Simulation summary

At the r²SCAN+rVV10 level, nickel(II) selenide (No. 164) shows an exfoliation energy per unit area of 22.5 meV Å⁻², an exfoliation energy of 68 meV atom⁻¹, an exfoliation energy relative to a lower-energy bulk stacking of 29.0 meV Å⁻², a N(E_F) of the monolayer of 0.70 per eV per atom and a Φ_monolayer of 4.89 eV.

According to r²SCAN+rVV10, In3SeCl7 (No. 156) has an exfoliation energy per unit area of 11.0 meV Å⁻², an exfoliation energy of 48 meV atom⁻¹, an exfoliation energy relative to a lower-energy bulk stacking of 11.3 meV Å⁻², a vacuum level difference between the two sides of the monolayer of 0.08 eV and a monolayer thickness excluding van der Waals radii of 3.13 Å.

According to r²SCAN+rVV10, BSeF (R3m) has an exfoliation energy per unit area of 15.9 meV Å⁻², an exfoliation energy of 49 meV atom⁻¹, an exfoliation energy relative to a lower-energy bulk stacking of 16.2 meV Å⁻² and a vacuum level difference between the two sides of the monolayer of 1.63 eV.

At the r²SCAN+rVV10 level, Sr5C4S (No. 8) shows an exfoliation energy per unit area of 60.5 meV Å⁻², an exfoliation energy of 151 meV atom⁻¹, a N(E_F) of the monolayer of 0.49 per eV per atom, a vacuum level difference between the two sides of the monolayer of 0.02 eV and a monolayer thickness excluding van der Waals radii of 8.55 Å.

At the r²SCAN+rVV10 level, MgGa2Br4 (magnesium gallium bromide) (No. 12) shows an exfoliation energy per unit area of 15.4 meV Å⁻², an exfoliation energy of 79 meV atom⁻¹, a single-layer ionisation potential of 6.12 eV and a χ (monolayer) of 3.24 eV.

At the r²SCAN+rVV10 level, ordered CdBr1.5Cl0.5 (No. 6) shows an exfoliation energy per unit area of 12.0 meV Å⁻², an exfoliation energy of 54 meV atom⁻¹, a vacuum level difference between the two sides of the monolayer of 0.05 eV, a monolayer thickness excluding van der Waals radii of 3.18 Å and a layer strain upon isolation from the bulk of -0.2 %.

According to r²SCAN+U+rVV10, Sr2FeO3Br (No. 129) has an exfoliation energy per unit area of 19.8 meV Å⁻², an exfoliation energy of 22 meV atom⁻¹, a single-layer ionisation potential of 6.59 eV and a χ (monolayer) of 3.74 eV.

At the r²SCAN+rVV10 level, InUI6 (indium uranium iodide) (No. 12) shows an exfoliation energy per unit area of 13.5 meV Å⁻², an exfoliation energy of 89 meV atom⁻¹, a Φ_monolayer of 5.12 eV, a net magnetic moment of the monolayer of 2.99 μB per formula unit and a monolayer thickness excluding van der Waals radii of 4.17 Å.

At the r²SCAN+rVV10 level, SnP2O6F2 (P-3) shows an exfoliation energy per unit area of 13.3 meV Å⁻², an exfoliation energy of 26 meV atom⁻¹ and a single-layer ionisation potential of 8.97 eV.

At the r²SCAN+rVV10 level, Sr2CoRhSi2 (P-4m2) shows an exfoliation energy per unit area of 54.7 meV Å⁻², an exfoliation energy of 144 meV atom⁻¹, a N(E_F) of the monolayer of 0.83 per eV per atom, a Φ_monolayer of 2.80 eV and a monolayer thickness excluding van der Waals radii of 5.30 Å.

At the r²SCAN+rVV10 level, Pb2MgI6 (lead magnesium iodide) (No. 12) shows an exfoliation energy per unit area of 10.8 meV Å⁻², an exfoliation energy of 62 meV atom⁻¹ and an exfoliation energy relative to a lower-energy bulk stacking of 11.3 meV Å⁻².

At the r²SCAN+rVV10 level, YPSe3S (P-1) shows an exfoliation energy per unit area of 14.4 meV Å⁻², an exfoliation energy of 54 meV atom⁻¹, a single-layer ionisation potential of 6.48 eV and a χ (monolayer) of 4.40 eV.

At the r²SCAN+rVV10 level, C10H10LiNO3 (No. 5) shows an exfoliation energy per unit area of 11.7 meV Å⁻², an exfoliation energy of 8 meV atom⁻¹, a single-layer ionisation potential of 4.74 eV and a χ (monolayer) of 2.37 eV.

At the r²SCAN+rVV10 level, BiSF (Pnma) shows an exfoliation energy per unit area of 43.0 meV Å⁻², an exfoliation energy of 188 meV atom⁻¹ and an exfoliation energy without layer relaxation of 58.8 meV Å⁻².

At the r²SCAN+rVV10 level, La2SnBr8 (lanthanum tin bromide) (No. 12) shows an exfoliation energy per unit area of 11.9 meV Å⁻², an exfoliation energy of 61 meV atom⁻¹ and a single-layer ionisation potential of 6.47 eV.

According to r²SCAN+rVV10, gallium sesquisulfide (No. 36) has an exfoliation energy per unit area of 18.0 meV Å⁻², an exfoliation energy of 39 meV atom⁻¹, a single-layer ionisation potential of 6.93 eV and a χ (monolayer) of 4.59 eV.

According to r²SCAN+rVV10, Ba2NiIrSi2 (barium nickel iridium silicide) (No. 115) has an exfoliation energy per unit area of 41.9 meV Å⁻², an exfoliation energy of 110 meV atom⁻¹, a N(E_F) of the monolayer of 0.64 per eV per atom, a Φ_monolayer of 2.80 eV and a net magnetic moment of the monolayer of 0.59 μB per formula unit.

At the r²SCAN+rVV10 level, magnesium indium telluride (No. 166) shows an exfoliation energy per unit area of 14.9 meV Å⁻², an exfoliation energy of 35 meV atom⁻¹ and an exfoliation energy relative to a lower-energy bulk stacking of 15.1 meV Å⁻².

At the r²SCAN+rVV10 level, Mg2Ga2Se3S2 (No. 164) shows an exfoliation energy per unit area of 15.8 meV Å⁻², an exfoliation energy of 22 meV atom⁻¹, a single-layer ionisation potential of 5.14 eV, a χ (monolayer) of 3.77 eV and a monolayer thickness excluding van der Waals radii of 12.37 Å.

At the r²SCAN+rVV10 level, PtGe2Te2Se2 (No. 12) shows an exfoliation energy per unit area of 20.9 meV Å⁻², an exfoliation energy of 65 meV atom⁻¹ and a single-layer ionisation potential of 5.71 eV.

According to r²SCAN+U+rVV10, MnPdO4 (C2/m) has an exfoliation energy per unit area of 22.9 meV Å⁻², an exfoliation energy of 58 meV atom⁻¹, an exfoliation energy relative to a lower-energy bulk stacking of 23.4 meV Å⁻² and a single-layer ionisation potential of 8.29 eV.

According to r²SCAN+rVV10, niobium(IV) selenide (No. 164) has an exfoliation energy per unit area of 24.7 meV Å⁻², an exfoliation energy of 87 meV atom⁻¹, a N(E_F) of the monolayer of 0.47 per eV per atom, a Φ_monolayer of 5.10 eV and a net magnetic moment of the monolayer of 0.43 μB per formula unit.

At the r²SCAN+rVV10 level, Pa(PO4)F2 (Pmmn) shows an exfoliation energy per unit area of 11.5 meV Å⁻², an exfoliation energy of 28 meV atom⁻¹ and a single-layer ionisation potential of 9.06 eV.

According to r²SCAN+rVV10, elemental phosphorus (No. 6) has an exfoliation energy per unit area of 8.0 meV Å⁻², an exfoliation energy of 27 meV atom⁻¹, an exfoliation energy relative to a lower-energy bulk stacking of 16.5 meV Å⁻² and a single-layer ionisation potential of 5.26 eV.